Calculated properties

Formula & Symmetry & Method & Result \\
\hline
CoMn2Sb2 & Ibam, no. 72 & r2SCAN & ΔHf -0.14 eV/atom \\
ZnLa2Ge & Amm2, no. 38 & r2SCAN & ΔHf -0.68 eV/atom \\
NbPtSi & Pnma & PBE & shear elastic modulus 82.3 GPa; Young's modulus 219 GPa \\
AsHBr2 & Cmc21, no. 36 & rev-vdW-DF2 & ΔHf -0.24 eV/atom \\
ordered Cd0.5Zn0.5SiAs2 & I-42m, no. 121 & PBE & ΔHf -0.09 eV/atom \\
Ti2CrKO6 & P2/m, no. 10 & r²SCAN+U & ΔHf -2.85 eV/atom \\
PbGeF8 & C2/m & r2SCAN & magnetization M 0.00 Bohr magnetons per atom \\
Cr9PtK2S16 & P-1, no. 2 & r2SCAN & ΔHf -1.06 eV/atom \\